{"formula": "NiPt", "sg": "P-6m2", "xc": "DFT-r2SCAN", "remark": "doubtful", "mean carrier speed at the Fermi energy [10⁵ m/s]": 3.066}